DFT results

LuCoC (P42/mmc), (100) surface, ending in Lu2C over Co2C and, on the other side, ending in Co2C over Lu2C by r²SCAN -> surface energy averaged over both terminations 2.26 J m-2, tensile surface stress averaged over both faces and all in-plane directions 0.7 N/m
SnNb4C2P(0001) (P-6m2), outermost layer Sn, subsurface Nb and, on the other side, outermost layer Nb, subsurface C by r²SCAN -> surface energy averaged over both terminations 1.65 J m-2, tensile surface stress averaged over both faces and all in-plane directions 3.1 N/m